| Compound | Symmetry | Case | Theory | Magnetic moment [μB per atom] |
|---|---|---|---|---|
| AuCoAs | P-62m | at 5 GPa | DFT (PBE) | 0.30 |